Calculated properties

CuPtF6 in P-1, #2
functional: r2SCAN+U
computed least direct gap: 1.58 eV

In2SiO5 in Pnnm, #58
functional: HSE06 hybrid DFT
computed least direct gap: 4.02 eV
density: 4.90 g/cm³
energy above competing phases: 52 meV/atom

Zn5Te4S in Imm2
functional: HSE06 hybrid DFT
computed least direct gap: 2.00 eV

Mg3Te2S in Cc, #9
functional: HSE06 hybrid DFT
computed least direct gap: 3.21 eV

V2(SO4)3 in R-3
functional: r2SCAN+U
computed least direct gap: 1.39 eV

KNb3O8 in P21/m
functional: HSE06 hybrid DFT
computed least direct gap: 4.44 eV
density: 3.97 g/cm³

Ca3MgTe4 in Cmmm, #65
functional: HSE06 hybrid DFT
computed least direct gap: 2.42 eV

Y2HgO4 in C2/m, #12
functional: HSE06 hybrid DFT
computed least direct gap: 3.82 eV
computed band gap with spin-orbit coupling: 3.73 eV